Calculated properties

Crystal  Space group  System  Functional  Remark  Result  measured
MoOBr4  P1, no. 1  -  r2SCAN+D3(BJ)  -  density 4.557 g/cm³; mean distance to the nearest neighbour 2.207 Å; mean distance from Br to its nearest neighbour 2.460 Å  -
ScLu3Se3O4  Amm2, no. 38  -  r2SCAN  -  density 7.912 g/cm³; mean distance to the nearest neighbour 2.286 Å; lattice constant a 8.177 Å; lattice constant b 3.712 Å; lattice constant c 12.04 Å; mean distance from the Se site to its first shell of neighbours 3.126 Å  -
Sn2InPdNi2  Imma, no. 74  -  r2SCAN  -  density 8.757 g/cm³; mean distance to the nearest neighbour 2.635 Å; lattice constant a 8.609 Å; lattice constant b 9.334 Å; lattice constant c 5.437 Å; mean distance from Ni to its 10 nearest neighbours 2.679 Å  -
Al4NP2As  P-4m2, no. 115  -  r2SCAN  -  density 3.003 g/cm³; mean distance to the nearest neighbour 2.232 Å; lattice constant a 3.734 Å; lattice constant c 10.27 Å; mean distance from the Al site to its 4 nearest neighbours 2.277 Å  -
Sn4GaZnCo6  P6/mmm, no. 191  -  PBEsol  -  density 8.475 g/cm³; mean distance to the nearest neighbour 2.551 Å; lattice constant a 5.089 Å; lattice constant c 8.417 Å; mean distance from the Sn site to its 6 nearest neighbours 2.566 Å  -
HfTeH2  R3m, no. 160  -  r2SCAN  -  density 9.300 g/cm³; mean distance to the nearest neighbour 2.241 Å; lattice constant a 3.575 Å; lattice constant c 14.91 Å; mean distance from the Te site to its 14 nearest neighbours 3.065 Å  -
ceria (CeO2)  Fm-3m, no. 225  (001) in-plane biaxial strain of +1%  r2SCAN  -  density 7.020 g/cm³; mean distance to the nearest neighbour 2.365 Å; shortest distance from O to its first shell of neighbours 2.365 Å; longest distance from O to its first shell of neighbours 2.365 Å; strain normal to the (001) plane -0.570 %  unstrained CeO2 (Fm-3m): density = 7132 kg/m³, or 7.132 g/cm³ (296 K)
Cu5ScS  P4/mmm, no. 123  -  PBEsol  -  density 6.716 g/cm³; mean distance to the nearest neighbour 2.492 Å; lattice constant a 3.683 Å; lattice constant c 7.194 Å; mean distance from the Cu site to its first shell of neighbours 2.583 Å  -
SnZn2In3  P4/mmm, no. 123  -  r2SCAN  -  density 7.305 g/cm³; mean distance to the nearest neighbour 3.047 Å; lattice constant a 3.245 Å; lattice constant c 12.82 Å; mean distance from the In site to its first shell of neighbours 3.010 Å  -
CaB2GeO6  R-3  -  r2SCAN  -  density 3.823 g/cm³; mean distance to the nearest neighbour 1.527 Å; lattice constant a 4.708 Å; lattice constant c 15.63 Å; mean distance from the Ca site to its 6 nearest neighbours 2.374 Å  -
Bi4S4ICl3  P3m1, no. 156  -  r2SCAN+D3(BJ)  -  density 5.561 g/cm³; mean distance to the nearest neighbour 2.799 Å; lattice constant a 8.091 Å; lattice constant c 6.306 Å; mean distance from Cl to its 3 nearest neighbours 2.921 Å; mean distance from I to its 3 nearest neighbours 3.220 Å  -
LaIrCu  P-6m2  -  r2SCAN  -  density 10.36 g/cm³; mean distance to the nearest neighbour 2.700 Å; lattice constant a 4.263 Å; lattice constant c 4.019 Å; mean distance from the Cu site to its 3 nearest neighbours 2.462 Å  -
Cu2ScLaO2Te2  P4mm, no. 99  -  PBEsol  -  density 6.875 g/cm³; mean distance to the nearest neighbour 2.405 Å; lattice constant a 3.946 Å; lattice constant c 9.280 Å; mean distance from the La site to its 4 nearest neighbours 2.367 Å  -
Co3MnLa2Ge4  C222, no. 21  -  r2SCAN  -  density 7.390 g/cm³; mean distance to the nearest neighbour 2.535 Å; lattice constant a 5.927 Å; lattice constant b 10.23 Å; lattice constant c 5.931 Å; mean distance from Mn to its 4 nearest neighbours 2.493 Å  -
hawleyite (CdS)  -  -2% axial strain in the [110] direction  r2SCAN  -  density 4.740 g/cm³; mean distance to the nearest neighbour 2.542 Å; shortest distance from Cd to its first shell of neighbours 2.542 Å; longest distance from Cd to its first shell of neighbours 2.544 Å; mean transverse strain 0.721 %  unstrained CdS (cubic, F-43m): density = 4.82 g/cm³
Na6OS2  P-3m1  -  r2SCAN  -  density 2.195 g/cm³; mean distance to the nearest neighbour 2.379 Å; lattice constant a 6.480 Å; lattice constant c 4.537 Å; mean distance from the S site to its 12 nearest neighbours 3.059 Å  -
AgPdBa2C  P4/mmm, no. 123  -  r2SCAN  -  density 6.129 g/cm³; mean distance to the nearest neighbour 2.667 Å; lattice constant a 5.896 Å; lattice constant c 3.905 Å; mean distance from the Pd site to its 2 nearest neighbours 1.952 Å  -
MoZr5C2N4  P-6m2, no. 187  -  r2SCAN  -  density 7.277 g/cm³; mean distance to the nearest neighbour 2.248 Å; lattice constant a 3.167 Å; lattice constant c 16.61 Å; mean distance from the Mo site to its 6 nearest neighbours 2.197 Å  -
AgCuTa  P4/nmm, no. 129  -  PBEsol  -  density 12.74 g/cm³; mean distance to the nearest neighbour 2.709 Å; lattice constant a 2.779 Å; lattice constant c 11.90 Å; mean distance from the Cu site to its 12 nearest neighbours 2.737 Å  -
Y3NO3  R-3m  -  r2SCAN  -  density 4.959 g/cm³; mean distance to the nearest neighbour 2.242 Å; lattice constant a 6.791 Å; lattice constant c 16.53 Å; mean distance from the Y site to its first shell of neighbours 2.291 Å  -
Zn2Cd3MgSe6  P3m1, no. 156  -  r2SCAN  -  density 5.074 g/cm³; mean distance to the nearest neighbour 2.542 Å; lattice constant a 4.194 Å; lattice constant c 20.76 Å; mean distance from the Se site to its 4 nearest neighbours 2.579 Å  -
InGaSbN  P4/nmm  -  r2SCAN  -  density 6.570 g/cm³; mean distance to the nearest neighbour 2.341 Å; lattice constant a 5.034 Å; lattice constant c 6.389 Å; mean distance from the N site to its 10 nearest neighbours 3.040 Å  -
Ca2MnO3  Immm  -  r2SCAN  -  density 3.996 g/cm³; mean distance to the nearest neighbour 2.048 Å; lattice constant a 3.314 Å; lattice constant b 3.784 Å; lattice constant c 12.13 Å; mean distance from the Ca site to its 7 nearest neighbours 2.471 Å  -
HfVN2  I41/amd  -  r2SCAN  not the ground state  density 10.02 g/cm³; mean distance to the nearest neighbour 2.183 Å; lattice constant a 4.414 Å; lattice constant c 8.759 Å; mean distance from the V site to its 6 nearest neighbours 2.196 Å  -